Simulation summary

[DFT (PBEsol)] Rh2Pt2Ca3Ge4 [C2/m, no. 12], substitutional silicon impurity at the germanium site (3-fold site), 1 out of 12: substitutional energy = -0.2 eV